When gaseous GeHF2⁻ (singlet, anion of: difluorogermyl radical) is calculated with ωB97X-D3(BJ), the Ge-H internuclear distance is 1.635 Å, the distance from central Ge to ligand F is 1.838 Å, the bond angle ∠(F–Ge–F) is 96 deg and the θ(F–Ge–H) is 94 deg. When the reaction H* + H* → H2(g) (recombinative desorption; both atoms leave one Ge atom) with both atoms from the first of two neighbouring top atoms that aren't dimerised (GeH-H and GeH-H) on H-covered Si(001)-2×1, with its top three layers of Ge (2.36 nm² cell) is calculated with transition-state theory on RPBE//r2SCAN+rVV10 (remark: r2SCAN+rVV10 missed its lab check on barriers), the log₁₀ of the first-order rate constant for barrier crossing at 400 °C, in s⁻¹ is 2.6, the log₁₀ of the first-order rate constant for barrier crossing at 600 °C, in s⁻¹ is 5.2, the log₁₀ of the first-order rate constant for barrier crossing at 800 °C, in s⁻¹ is 6.8 and the log₁₀ of the first-order rate constant for barrier crossing at 1000 °C, in s⁻¹ is 7.9. We ran scalar-relativistic ωB97M-V on an isolated pair of neutral Ge and Pd atoms (lowest electronic state found, relative to the separate atoms) (remark: not checked against measurements) and found that its pair potential V(r) at r = 1.3 Å is 37.95 eV, its pair potential V(r) at r = 1.4 Å is 22.60 eV, its pair potential V(r) at r = 1.5 Å is 12.87 eV, its pair potential V(r) at r = 1.6 Å is 6.731 eV, its pair potential V(r) at r = 1.8 Å is 0.518 eV and its pair potential V(r) at r = 2 Å is -1.655 eV. When an adlayer of CN on Ru(10-15) (1.35 nm² cell) is calculated with rev-vdW-DF2 (remark: the surface itself rearranges; a forced packing, past saturation), the adlayer formation energy per adsorbate at 17.7 nm⁻², from CH$_{4}$(g), NH$_{3}$(g) and H$_{2}$(g) is 2.98 eV. When the band of the Ge-Si stretch of SiH3 bonded to Ge (mixed with the motion of the slab's own bonds; one mode per cell) at the reacting site after the step SiH4(g) → SiH3* + H* (at neighbouring atoms of two dimers in one row (bare Si and bare Ge)) on clean Si(001)-2×1 (2.4 nm² cell) is calculated with rev-vdW-DF2 (remark: the product may have lower forms), the mean bond distance of the stretching bonds is 2.387 Å. We ran transition-state theory on optB88-vdW//r2SCAN+rVV10 on bis(ethylcyclopentadienyl)ruthenium adsorbed on a full inhibitor layer of butylphosphonic acid (bound by BuPO3H2 + OH* → PC4H10O3* + H2O; 3.3 per nm²), less one molecule per cell, on amorphous HfO$_{2}$ film surface with an areal OH density of 6.7/nm² (1.19 nm² cell) (remark: not checked against measurements; one patch of a glass that a learned potential made; with estimated vibrations) and found that its k$_{B}$ T² d ln k$_{des}$/dT for molecular desorption at 250 °C is 1.54 eV, its 150 °C rate constant for desorption as the intact molecule, as log10(k/s⁻¹) is -0.1, its 250 °C rate constant for desorption as the intact molecule, as log10(k/s⁻¹) is 3.4 and its 350 °C rate constant for desorption as the intact molecule, as log10(k/s⁻¹) is 5.8. We ran DFT (LDA) on P21/c-phase ZrO$_{2}$ with 6.25% Ce on cation sites, the dopants filling adjacent cation planes in turn, with the plane normal along the polar phase's b axis (stress-free, Zr30Ce2O64 cell) (remark: not checked against measurements) and found that its energy above the polar orthorhombic phase (Pca2_1) is -26.1 meV per formula unit. When gaseous SiCl3(NEt2)⁻ (doublet, anion of: trichloro(diethylamino)silane) is calculated with ωB97X-D3(BJ), the zero point energy (ZPE) is 3.934 eV. When the band of the torsion of OH bonded to Si (mixed with the motion of the slab's own bonds; one mode per cell) at the reacting site after the step O-H* + SiMe3Cl → O-SiMe3* + HCl on amorphous SiO$_{2}$ surface model (OH coverage = 4.1 nm⁻²) (1.5 nm² cell) is calculated with rev-vdW-DF2 (remark: not checked against measurements; one small patch, and a learned potential made the glass; the product may have lower forms; less sure, as it couples to atoms that were held), the IR intensity per cell from the dynamic dipole normal to the surface is 5.7 km/mol. When Si-doped rutile TiO$_{2}$ (1 Si replacing Ti in 8 formula units) ((001) film at +2% biaxial strain, space group C2) is calculated with DD-PBE0 on r2SCAN+rVV10 geometries (remark: not checked against measurements), the computed E$_{gap}$ is 3.33 eV. We ran DFT-HSE06 on Ta on B's site in Al7BN8 in Cm (an ordered alloy) and found that its minimum Ta–N interatomic distance in charge state -1 is 2.13 Å, its Δr(Ta) from the lattice site, q = -1 is 0.35 Å, its minimum Ta–N interatomic distance in charge state -2 is 2.06 Å and its Δr(Ta) from the lattice site, q = -2 is 0.37 Å. When a Ga atom (bonded to 3 C, and to O of the surface) of intact adsorbed GaEt3 on O-terminated TiN(111) (1 ML of O on the sites of the next N layer, with H on one third of the O atoms) (coverage 1.08 per nm²) is calculated with r2SCAN on r2SCAN+rVV10 geometries (remark: an idealized termination; the hole is probably overscreened in this small cell), the final-state Bader charge of Ga, including the core-hole charge is 1.58 e and the change in adsorbate Bader electron population from the ground state to the core-hole state (overestimates electron transfer) is 0.35. We ran ωB97M-V//r2SCAN+rVV10 on the reaction N-H* + Ru(tmm)(CO)3 → N-Ru(CO)3(tmm·H)* (Ru(tmm)(CO)3 = tricarbonyl(trimethylenemethane)ruthenium) at a full inhibitor layer of acetic acid (bound by AcOH + NH2* → C2H3O2* + NH3; 4.3 per nm²), less one molecule per cell, on NH$_{2}$/NH-terminated amorphous Si$_{3}$N$_{4}$ (4.3 NH$_{2}$/nm², 4.3 NH/nm²) (1.16 nm² cell) (remark: not checked against measurements; from a constrained structure, not a true saddle; its edge-sharing tetrahedra may be unusually reactive; one patch of a glass that a learned potential made; the slab has a lower form; the true top may be higher) and found that its apparent activation energy relative to the separated reactants is 0.87 eV, its barrier height measured from the adsorbed state is 1.59 eV and its ΔE$_{TS}$, inhibited minus uninhibited surface, each at its best site is 0.32 eV. We ran RPBE on B solute at the Ir Σ5(210)[001] STGB (fcc) (1.21 solute atoms per nm²) (remark: the same calculation in r2SCAN missed its lab check) and found that its energy change on moving the solute from its most stable bulk Ir site to the most stable segregation site (negative if bound) is -1.69 eV. We ran r2SCAN with HSE06 band edges on Si on O's site in cubic Y2O3 in Ia-3 (in the growth that favours it most, with chemical potentials relative to the elements of -0.2 eV for Si and -5.38 eV for O) (remark: not checked against measurements) and found that its E$_{form}$ at the VBM (q = +3) is -6.83 eV, its E$_{form}$ at the VBM (q = +1) is 0.55 eV, its E$_{form}$ at the VBM (q = 0) is 3.93 eV, its E$_{form}$ at the VBM (q = -1) is 8.74 eV and its E$_{form}$ at the VBM (q = -2) is 13.54 eV. We ran harmonic transition-state theory on RPBE//rev-vdW-DF2 on the reaction CHNH* → HCN* + H* on Si-terminated tetragonal WSi2(112) and found that its log10 of the forward rate coefficient in s⁻¹ at 200 °C is 4.0, its log10 of the forward rate coefficient in s⁻¹ at 300 °C is 5.6 and its log10 of the forward rate coefficient in s⁻¹ at 400 °C is 6.7.